First-principles data

## BaPt2Se3 (space group No. 92)
r2SCAN+rVV10 results
Ba 5p orbital occupancy per atom: 6.0
normalized first moment of the occupied Ba 5p projected density of states about the VBM: -13.31 eV
Pt 5d orbital occupancy per atom: 8.8
normalized first moment of the occupied Pt 5d projected density of states about the VBM: -2.85 eV
Se 4p orbital occupancy per atom: 4.6
normalized first moment of the occupied Se 4p projected density of states about the VBM: -3.15 eV

## Rh2CuZn (space group No. 123)
r2SCAN meta-GGA results
Rh 4d orbital occupancy per atom: 8.6
band center ε_4d − EF of occupied Rh states: -2.19 eV
Cu 3d orbital occupancy per atom: 9.6
band center ε_3d − EF of occupied Cu states: -2.76 eV
Zn 3d orbital occupancy per atom: 10
band center ε_3d − EF of occupied Zn states: -6.76 eV

## Ti6Nb2Mo (space group No. 164)
r2SCAN meta-GGA results
Ti 3d orbital occupancy per atom: 2.9
band center ε_3d − EF of occupied Ti states: -1.24 eV
Nb 4d orbital occupancy per atom: 4.5
band center ε_4d − EF of occupied Nb states: -1.53 eV
Mo 4d orbital occupancy per atom: 5.6
band center ε_4d − EF of occupied Mo states: -1.60 eV

## TiPd6Zn5 (space group P2/m)
r2SCAN meta-GGA results
Ti 3d orbital occupancy per atom: 2.8
band center ε_3d − EF of occupied Ti states: -2.53 eV
Pd 4d orbital occupancy per atom: 9.5
band center ε_4d − EF of occupied Pd states: -3.57 eV
Zn 3d orbital occupancy per atom: 10
band center ε_3d − EF of occupied Zn states: -7.53 eV

## La2Ir3PtAl4 (space group No. 115)
r2SCAN meta-GGA results
Pt 5d orbital occupancy per atom: 9.0
band center ε_5d − EF of occupied Pt states: -4.12 eV
Al 3p orbital occupancy per atom: 2.0
band center ε_3p − EF of occupied Al states: -3.51 eV

## C2H4F7OSb (space group No. 14)
r2SCAN+rVV10 results
C 2p orbital occupancy per atom: 2.4
normalized first moment of the occupied C 2p projected density of states about the VBM: -3.58 eV
O 2p orbital occupancy per atom: 4.5
normalized first moment of the occupied O 2p projected density of states about the VBM: -4.15 eV
F 2p orbital occupancy per atom: 5.6
normalized first moment of the occupied F 2p projected density of states about the VBM: -1.53 eV

## Tl7SbSe6 (space group No. 146)
r2SCAN+rVV10 results
Tl 6s orbital occupancy per atom: 1.7
normalized first moment of the occupied Tl 6s projected density of states about the VBM: -4.92 eV
Tl 6p orbital occupancy per atom: 1.1
Sb 5s orbital occupancy per atom: 1.8
normalized first moment of the occupied Sb 5s projected density of states about the VBM: -8.68 eV
Sb 5p orbital occupancy per atom: 2.6

## BaAg2ZrF8 (space group No. 10)
r2SCAN meta-GGA results
F 2p orbital occupancy per atom: 5.7
normalized first moment of the occupied F 2p projected density of states about the VBM: -4.09 eV

## Ir2VGa (space group No. 139)
r2SCAN meta-GGA results
Ir 5d orbital occupancy per atom: 8.0
band center ε_5d − EF of occupied Ir states: -3.45 eV
V 3d orbital occupancy per atom: 3.8
band center ε_3d − EF of occupied V states: -2.69 eV
Ga 4s orbital occupancy per atom: 1.2
band center ε_4s − EF of occupied Ga states: -8.09 eV

## VNi4Zn3 (space group P4/mmm)
r2SCAN meta-GGA results
V 3d orbital occupancy per atom: 4.0
band center ε_3d − EF of occupied V states: -2.00 eV
Ni 3d orbital occupancy per atom: 9.0
band center ε_3d − EF of occupied Ni states: -1.97 eV
Zn 3d orbital occupancy per atom: 10
band center ε_3d − EF of occupied Zn states: -7.50 eV

## Rb2PbSnBr6 (space group No. 14)
r2SCAN+rVV10 results
Rb 4p orbital occupancy per atom: 6.0
normalized first moment of the occupied Rb 4p projected density of states about the VBM: -10.71 eV
Pb 6s orbital occupancy per atom: 2.0
normalized first moment of the occupied Pb 6s projected density of states about the VBM: -7.57 eV
Pb 6p orbital occupancy per atom: 1.4
Sn 5s orbital occupancy per atom: 1.9

## EuCu(SeO3)2 (space group No. 15)
r2SCAN+U results
Se 4p orbital occupancy per atom: 2.1
band center ε_4p − EF of occupied Se states: -6.91 eV
O 2p orbital occupancy per atom: 4.7
band center ε_2p − EF of occupied O states: -4.73 eV